With r²SCAN on r²SCAN+rVV10 geometries, we obtain for a surface Co atom (bonded to 7 Si, and to Zn of the adsorbate; 0.6 Å below the adsorbate-free surface's top heavy atom) beside reacted ZnMe2 (split into CH3Zn (on Co) and CH3 (on Si)) on (111)-oriented CoSi2 with a bare surface ending in the atomic planes Si, Co, Si (coverage 0.91 per nm²) (remark: other products may be lower) a ground-state partial charge on Co from Bader analysis of -1.18 e and a q_Bader(Co) with the core hole (hole charge included) of -0.86 e.

With hybrid DFT (HSE06), we obtain for nickel at the silicon position (Ni(Si)) in 4H-carborundum (P63mc, no. 186) (4H polytype, charge 0, spin 1, on the hexagonal site of Si, about Cs symmetry, nucleus: C with 3 Si at 1.86 Å and 1 Ni at 1.97 Å, 1.97 Å from the atom with the most spin) an isotropic ¹³C hyperfine coupling constant of 32.7 MHz, an axial component b of the carbon-13 hyperfine tensor (A∥ = a + 2b) of 10.3 MHz, a spin-up minus spin-down electron count in the atom's Voronoi cell of 0.224 electrons, a s contribution to the site's PAW-sphere spin magnetisation of 0.012 electrons and an integrated p spin density inside the atomic PAW sphere of 0.110 electrons.

Calculations on gaseous InI3 with PBE0-D3(BJ) yield an In-I bond distance, center to ligand of 2.639 Å, an intrinsic atomic orbital partial charge on the central indium of 0.48 e and a q(In) of the central atom from Bader analysis of 1.14 e.

Calculations on the aqueous conversion of [Ce(SO4)2(H2O)6]⁻ (tricapped trigonal prismatic, doublet, ligand bound by 3 sulfuryl O) to [Ce(SO4)2(H2O)5]⁻ (capped square antiprismatic, doublet, ligand bound by 4 sulfuryl O) (balanced by liquid water; ligand, in any protonation state: sulfate) with PBE0-D3(BJ)/SMD//B3LYP-D4 with no outer waters (remark: not checked against measurements) yield a ΔG°(25 °C) of -5.0 kJ/mol.